DFT results

At the LAK on r2SCAN geometries level, an O atom (bonded to 1 Ga and 2 Zn at 1.83 to 1.99 Å) in low-density amorphous InGaZnO4 (4.75 g/cm³) (pristine, quenched model 8) (remark: such values missed their lab check; a learned potential made the glass; the sign means little, as η is near 1) shows an oxygen-17 quadrupolar coupling C_Q of 4.71 MHz. At the HSE06 on r2SCAN geometries level, an O atom (bonded to 1 In, 1 Ga and 1 Zn; 3.36 Å from the defect) at interstitial H (charge -1; as a hydroxyl; nearest metals In at 2.5 Å, In at 2.6 Å, In at 2.6 Å, Ga at 2.9 Å and In at 3.0 Å) in a-In–Ga–Zn–O with cation ratio In:Ga:Zn = 1:2:1 (remark: such values missed their lab check; a learned potential made the glass; it may ionize in a larger cell; metals trap two of the electrons, and in HSE06 such forms are almost never as stable as charge +1; includes a lasting rearrangement of the glass) shows an oxygen-17 quadrupolar coupling C_Q of 6.23 MHz. At the DFT-r2SCAN level, an O atom (bonded to 3 In and 1 Ga; 2.74 Å from the defect) at interstitial H (charge -1; as a hydroxyl; nearest metals Zn at 2.3 Å, In at 2.6 Å, In at 2.7 Å, In at 3.0 Å and In at 3.0 Å) in amorphous In-Ga-Zn oxide (In:Ga:Zn = 2:1:1) (remark: such values missed their lab check; a learned potential made the glass; it may ionize in a larger cell; metals trap two of the electrons, and in HSE06 such forms are almost never as stable as charge +1) shows an oxygen-17 quadrupolar coupling C_Q of 1.27 MHz and an asymmetry parameter η of the electric field gradient tensor of 0.22.